CsCu(SO4)2 [C2/m] by r2SCAN+U -> E_form -1.49 eV per atom